First-principles data

PBEsol gives Mn₂GaSi in Immm a volume of 11.9 Å³/atom. r2SCAN+D3(BJ) gives Mo₃S₂SeTe₃ in Cm an electron effective mass of 0.60 m_e. PBEsol predicts that ordered Mg₀.₇₅Zn₀.₂₅Se in Amm2 (+2% (010) biaxial strain, out-of-plane dimension fixed) has a lowest optical phonon at the zone centre (negative if imaginary) of 31.23 cm⁻¹, a mean electronic relative permittivity of 5.099 and a long-wavelength refractive index (mean over directions) of 2.258. PET-OMAD-S (machine-learned potential) predicts that A15 Ta₃Au has a shear modulus (Hill average) of 67.88 GPa, a Young's modulus (Hill average) of 182.5 GPa, an elastic constant C11 of 357.2 GPa, an elastic constant C12 of 113.6 GPa, an elastic constant C44 of 44.92 GPa and a Poisson's ratio (Hill average) of 0.344. PBEsol gives TaMoCN in Imm2 an elastic Debye temperature of 709.3 K. r2SCAN+SOC predicts that Cd₃Pt₄Al in I4/mmm has a density of states within about 0.2 eV of the Fermi level of 0.237 states/eV per atom. PET-OMat-S (machine-learned potential) gives BeAg₂SnTe₄ in I-42m a volume of 31.0 Å³/atom. LAK gives W₃Ru in Pm-3n a density of states within about 0.2 eV of the Fermi level of 0.972 states/eV per atom. SevenNet-0 (machine-learned potential) gives TaSiC₂ in R3m (remark: without LO-TO splitting) a highest zone-center phonon of 742 cm-1. r2SCAN gives Fr2LuAgBr6 in Fm-3m (-0.75% uniaxial strain along [110]) (remark: without LO-TO splitting) a highest zone-center phonon of 184 cm-1. HSE06 predicts that SrPb5S6 in C2/m (at 1.5 GPa) has a lattice constant a of 7.265 Å, a lattice constant b of 12.59 Å, a lattice constant c of 7.268 Å, a density of 6.975 g/cm³, a mean distance to the nearest neighbour of 2.962 Å and a mean distance from the S site to its 6 nearest neighbours of 2.967 Å. r2SCAN+rVV10 predicts that Zr₂CO in P4/mmm has a computed band gap of 0.00 eV.